DFT results

formula, symmetry, system, method, remark, result
monoclinic HfO2, P21/c, Er on Hf's site, DD-RSH-CAM, this method missed its lab check; 4f levels left out, (-1/+1) thermodynamic transition level above the valence band edge 1.54 eV; (-1/+1) thermodynamic transition level below the conduction band edge 5.30 eV
hafnon (hafnium orthosilicate), -, "hafnium-site germanium, spin-polarized, total moment 0 μB at charge state 0 and 1 μB at charge state -1", HISS, one charge is never the lowest (negative U); this method missed its lab check, (-1/0) thermodynamic transition level above the valence band edge 4.75 eV; (-1/0) thermodynamic transition level below the conduction band edge 3.46 eV
4H-SiC, P63mc, "As on Si's site next to interstitial H, on the quasi-cubic site of Si, net spin 0 μB at charge +2 and 1 μB at charge +1, in a metastable form at charge +2", DFT (r2SCAN), one charge is never the lowest (negative U); the pair isn't bound at some charges; this method missed its lab check, (+1/+2) thermodynamic transition level above the valence band edge 1.25 eV; (+1/+2) thermodynamic transition level below the conduction band edge 1.36 eV
InGaZnO4, P2/m, "Sn on Ga's site next to a vacancy of Ga, with its cations ordered, net spin 2 μB at charge 0 and 1 μB at charge -1", DFT (r2SCAN), one charge is never the lowest (negative U); the spin is unsure; this method missed its lab check, (-1/0) thermodynamic transition level above the valence band edge 0.35 eV; (-1/0) thermodynamic transition level below the conduction band edge 1.44 eV
diamond cubic Si, Fd-3m, "Au on Si's site next to Ga on Si's site, net spin 1 μB at charge -1 and 0 μB at charge -2", DD-r²SCAN, -, (-2/-1) thermodynamic transition level above the valence band edge 1.11 eV; (-2/-1) thermodynamic transition level below the conduction band edge 0.04 eV
rutile SnO2, P42/mnm, "Ag on Sn's site, net spin 1 μB at charge 0 and 2 μB at charge -1", HISS, this method missed its lab check, (-1/0) thermodynamic transition level above the valence band edge 1.71 eV; (-1/0) thermodynamic transition level below the conduction band edge 2.34 eV
GaAl₃P₄, No. 215, "phosphorus-site iodine, ordered alloy", r²SCAN with HSE06 band edges, -, (0/+2) thermodynamic transition level above the valence band edge 1.81 eV; (0/+2) thermodynamic transition level below the conduction band edge 0.50 eV
calcium difluoride, No. 225, "vacant fluorine site paired with calcium-site lanthanum, most favourable atomic arrangement for each defect charge", DD-r²SCAN, not checked against measurements, (-1/0) thermodynamic transition level above the valence band edge 11.28 eV; pressure coefficient of the energy separation from the VBM up to the (0/-1) level 32 meV/GPa; pressure coefficient of the depth of the (0/-1) charge transition level below the conduction band edge 39 meV/GPa
HfZrO4, P21, "interstitial Ag, an ordered alloy", r²SCAN with HSE06 band edges, a lower state may be missing; less sure for a partly filled d or f shell; the carriers may be the host's own; the host's gap may be too narrow, (+2/+3) thermodynamic transition level above the valence band edge 0.96 eV; (+2/+3) thermodynamic transition level below the conduction band edge 4.74 eV; (+1/+2) thermodynamic transition level above the valence band edge 1.42 eV; (+1/+2) thermodynamic transition level below the conduction band edge 4.29 eV
hexagonal La2O3, P-3m1, "Al on La's site next to N on O's site, in its lowest form at each charge", hybrid DFT (HSE06), not checked against measurements, (-1/+2) thermodynamic transition level above the valence band edge 2.28 eV; pressure coefficient of the energy separation from the VBM up to the (+2/-1) level -2 meV/GPa; pressure coefficient of the depth of the (+2/-1) charge transition level below the conduction band edge 8 meV/GPa
cubic Y2O3, Ia-3, "Hf on Y's site next to Si on Y's site, in its lowest form at each charge", DD-r²SCAN, its two charges lie on unlike sites or axes; not checked against measurements, (-1/0) thermodynamic transition level above the valence band edge 5.85 eV; pressure coefficient of the energy separation from the VBM up to the (0/-1) level 56 meV/GPa; pressure coefficient of the depth of the (0/-1) charge transition level below the conduction band edge -27 meV/GPa
hexagonal germanium oxide, -, germanium-site cadmium, hybrid DFT (HSE06), the host's gap may be too narrow, (-2/-1) thermodynamic transition level above the valence band edge 3.10 eV; (-2/-1) thermodynamic transition level below the conduction band edge 2.48 eV
Al₂SbAs, No. 115, "aluminum-site ruthenium, ordered alloy", DD-RSH-CAM, "spin-orbit coupling matters here, and is left out; less sure for a partly filled d or f shell", (0/+1) thermodynamic transition level above the valence band edge 0.33 eV; (0/+1) thermodynamic transition level below the conduction band edge 1.09 eV; (-1/0) thermodynamic transition level above the valence band edge 1.06 eV; (-1/0) thermodynamic transition level below the conduction band edge 0.36 eV
theta-aluminium oxide, No. 12, "oxygen-site fluorine, on O bonded to 3 Al at 1.79 Å on average, magnetization 1 μB per cell at charge 0 and 0 μB per cell at charge -1, not the lowest-energy form at charge -1", DD-r²SCAN, one charge is never the lowest (negative U), (-1/0) thermodynamic transition level above the valence band edge 7.22 eV; (-1/0) thermodynamic transition level below the conduction band edge 1.43 eV
α-quartz SiO2, P3221, "N on O's site next to Zr on Si's site, in its lowest form at each charge", hybrid DFT (HSE06), the pair may not be bound; not checked against measurements, (0/+1) thermodynamic transition level above the valence band edge 1.71 eV
additional nickel atom in the amorphous Nb₂O₅ matrix, -, average of the lowest-energy sites of the cells, DD-PBE0 on r²SCAN geometries, not checked against measurements; a learned potential made the glass, (+2/+3) thermodynamic transition level above the valence band edge 1.57 eV
C, Fd-3m, "N on C's site next to a vacancy of C, net spin 0 μB at charge +1 and 1 μB at charge 0", DFT (r2SCAN), may be a broken-symmetry spin state; this method missed its lab check, (0/+1) thermodynamic transition level above the valence band edge 0.46 eV; (0/+1) thermodynamic transition level below the conduction band edge 3.90 eV
Mg₃CdTe₄, No. 215, "cadmium-site titanium, ordered alloy", hybrid DFT (HSE06), "spin-orbit coupling matters here, and is left out; less sure for a partly filled d or f shell; the host's gap may be too narrow; this method missed its lab check", (0/+1) thermodynamic transition level above the valence band edge 1.07 eV; (0/+1) thermodynamic transition level below the conduction band edge 1.68 eV
InAlP₂, No. 115, platinum interstitial defect, r²SCAN with HSE06 band edges, "a lower state may be missing; spin-orbit coupling matters here, and is left out; less sure for a partly filled d or f shell; a charge may not be stable", (+1/+2) thermodynamic transition level above the valence band edge 0.04 eV; (+1/+2) thermodynamic transition level below the conduction band edge 2.22 eV
aluminium nitride, -, "aluminum-site titanium paired with aluminum-site germanium, most favourable atomic arrangement for each defect charge", hybrid DFT (HSE06), the pair may not be bound; its two charges lie on unlike sites or axes; not checked against measurements, (+1/+2) thermodynamic transition level above the valence band edge 2.89 eV; pressure coefficient of the energy separation from the VBM up to the (+2/+1) level 9 meV/GPa; pressure coefficient of the depth of the (+2/+1) charge transition level below the conduction band edge 35 meV/GPa
m-zirconium oxide, -, "zirconium-site strontium paired with oxygen-site carbon, most favourable atomic arrangement for each defect charge", DD-r²SCAN, its two charges lie on unlike sites or axes; not checked against measurements, (-1/0) thermodynamic transition level above the valence band edge 3.59 eV; pressure coefficient of the energy separation from the VBM up to the (0/-1) level 30 meV/GPa; pressure coefficient of the depth of the (0/-1) charge transition level below the conduction band edge -28 meV/GPa
Ga7AlAs8, F-43m, "K on Al's site, an ordered alloy", DD-RSH-CAM, "spin-orbit coupling matters here, and is left out; may be too deep; a charge may not be stable", (-2/-1) thermodynamic transition level above the valence band edge 0.88 eV; (-2/-1) thermodynamic transition level below the conduction band edge 0.83 eV
MgZn₇Se₈, No. 216, "selenium-site tin, ordered alloy, 16e Wyckoff site, 4-fold Zn coordination, average bond length 2.47 Å", DD-RSH-CAM, -, (+1/+4) thermodynamic transition level above the valence band edge 0.81 eV; (+1/+4) thermodynamic transition level below the conduction band edge 2.39 eV; (0/+1) thermodynamic transition level above the valence band edge 1.64 eV; (0/+1) thermodynamic transition level below the conduction band edge 1.56 eV; (-1/0) thermodynamic transition level above the valence band edge 2.10 eV; (-1/0) thermodynamic transition level below the conduction band edge 1.10 eV
silicon carbodiimide nitride, No. 41, silicon-site zirconium, r²SCAN with HSE06 band edges, less sure for a partly filled d or f shell; a charge may not be stable; an unsure finite-size correction; may be too deep; the carriers may be the host's own; the host's gap may be too narrow, (-3/-2) thermodynamic transition level above the valence band edge 5.68 eV; (-3/-2) thermodynamic transition level below the conduction band edge 0.09 eV